r2SCAN predicts that Fr3NbF7 (space group Cm) has a volume of 23.6 Å³/atom.